Calculated properties

| Compound | Case | Theory | Remark | Result |
|---|---|---|---|---|
| polar o-phase (Pca21) HfO₂ (101) film with 6 layers of metal ions and vacuum on both sides | c as the polar axis, uptake of 3 H₂O per surface plus transfer of 1 H⁺ from the positive to the negative surface, cell area 36 Å² | r²SCAN+rVV10 | not checked against measurements | mean bond length in cation layer 1 (counted from the polarization's positive face) 2.095 Å; mean bond length in cation layer 2 (counted from the polarization's positive face) 2.159 Å; mean bond length in cation layer 3 (counted from the polarization's positive face) 2.130 Å; mean bond length in cation layer 4 (counted from the polarization's positive face) 2.133 Å; mean bond length in cation layer 5 (counted from the polarization's positive face) 2.135 Å; mean bond length in cation layer 6 (counted from the polarization's positive face) 2.131 Å |
| a free-standing (110) film of 8 cation layers cut from tetragonal (P42/nmc) ZrO2 | indexed on a 3.6 × 3.6 × 5.2 Å cell, with 2 × (O replaced by 2 F) on each face per 26 Å² cell | r²SCAN+rVV10 | not checked against measurements; it may have no barrier to the lower form; only metastable | mean bond length in cation layer 1 (counted from the surface, mean of both faces) 2.099 Å; mean bond length in cation layer 2 (counted from the surface, mean of both faces) 2.135 Å; mean bond length in cation layer 3 (counted from the surface, mean of both faces) 2.144 Å; mean bond length in cation layer 4 (counted from the surface, mean of both faces) 2.159 Å |
| a free-standing (100) film of 3 cation layers cut from antipolar orthorhombic (Pbca) Hf0.5Zr0.5O2 | indexed on a 10.0 × 5.2 × 5.1 Å cell, Hf and Zr in alternate planes, bare | r²SCAN+rVV10 | not checked against measurements; it may have no barrier to the lower form; only metastable | mean bond length in cation layer 1 (counted from the face with the higher vacuum level) 2.007 Å; mean bond length in cation layer 2 (counted from the face with the higher vacuum level) 2.133 Å; mean bond length in cation layer 3 (counted from the face with the higher vacuum level) 2.076 Å |
| free-standing (210)-cut slab of Pbca TiO₂ (brookite) containing 6 layers of metal atoms | indices defined for lattice constants 9.2, 5.4, 5.1 Å, nothing adsorbed | r²SCAN+rVV10 | not checked against measurements | mean bond length in cation layer 1 (counted from the surface, mean of both faces) 1.914 Å; mean bond length in cation layer 2 (counted from the surface, mean of both faces) 1.942 Å; mean bond length in cation layer 3 (counted from the surface, mean of both faces) 1.943 Å |